{"formula": "BiSbO5", "sg": "P212121", "case": "temperature: 300, mass of: Bi, mass: 74.9", "xc": "Boltzmann equation in r2SCAN, with Bi's mass set to 74.9", "share of the lattice thermal conductivity that is tunnelling between modes at 300 K by the Boltzmann equation in r2SCAN, with one element's mass changed [%]": 11.92, "share of the heat-carrying phonons' scattering that is by four-phonon collisions at 300 K by the Boltzmann equation in r2SCAN, with one element's mass changed [%]": 22.7, "free path beyond which half of the heat is carried at 300 K by the Boltzmann equation in r2SCAN, with one element's mass changed [nm]": 29.3, "lattice thermal conductivity along a at 300 K by the Boltzmann equation in r2SCAN, with one element's mass changed [W/(m K)]": 2.74, "lattice thermal conductivity along b at 300 K by the Boltzmann equation in r2SCAN, with one element's mass changed [W/(m K)]": 2.35, "lattice thermal conductivity along c at 300 K by the Boltzmann equation in r2SCAN, with one element's mass changed [W/(m K)]": 2.49}
{"formula": "Sr4Zr3O10", "sg": "Fmm2", "xc": "r2SCAN meta-GGA", "net magnetic moment [μB/atom]": 0.00}